* SrIrSn₂Ge [I4mm]: DFT-r2SCAN (remark: metallic, and in good metals electrons carry most of the heat) K/G 2.34, P-wave velocity VP 3.84 km s⁻¹, transverse speed of sound 2.01 km s⁻¹, mean acoustic wave velocity 2.24 km s⁻¹, Debye temperature 232 K, minimal lattice thermal conductivity (k_min) 0.53 W/m-K
* Ca₅Pt₄ [C2/m]: DFT-r2SCAN (remark: metallic, and in good metals electrons carry most of the heat) K/G 2.76, P-wave velocity VP 3.50 km s⁻¹, transverse speed of sound 1.73 km s⁻¹, mean acoustic wave velocity 1.94 km s⁻¹, Debye temperature 201 K, minimal lattice thermal conductivity (k_min) 0.47 W/m-K
* ScFe₃Ge₂ [P6₃/mmc]: DFT-r2SCAN (remark: metallic, and in good metals electrons carry most of the heat) K/G 1.94, P-wave velocity VP 5.23 km s⁻¹, transverse speed of sound 2.89 km s⁻¹, mean acoustic wave velocity 3.22 km s⁻¹, Debye temperature 391 K, minimal lattice thermal conductivity (k_min) 1.0 W/m-K
* IrO₃ [P6₃22]: DFT-r2SCAN (remark: metallic, and in good metals electrons carry most of the heat) K/G 1.64, P-wave velocity VP 6.10 km s⁻¹, transverse speed of sound 3.54 km s⁻¹, mean acoustic wave velocity 3.93 km s⁻¹, Debye temperature 535 K, minimal lattice thermal conductivity (k_min) 1.5 W/m-K